First-principles data

HSE06 gives Taᵢ in ZB GaAs (charge +1, spin 1, about C3v symmetry, nucleus: As with 4 Ga at 2.38 to 2.46 Å, 5.08 Å from the atom with the most spin, mean of 3 alike) a CQ(⁷⁵As) of 42.7 MHz, an EFG asymmetry parameter η of 0.10, a ∫(ρ↑ − ρ↓) dV over the atom's Voronoi cell of 0.007 electrons, a s-orbital spin population in the atom's PAW sphere of 0.002 electrons and a p contribution to the site's PAW-sphere spin magnetisation of 0.003 electrons.